Calculated properties

InGaTe (P3m1), (11-20) surface, 4.2 Å film by HSE12 (remark: doubtful: this k-mesh is coarse for a metal) -> ionization potential (IP) 4.5 eV